Computed values

MgZnS2 (Pmc21) by PBEsol+D3(BJ) -> hole mass (harmonic mean over directions) 0.550 m_e
CsBe4As3 (P4/mmm, no. 123) by LDA (VWN) -> hole mass (harmonic mean over directions) 0.257 m_e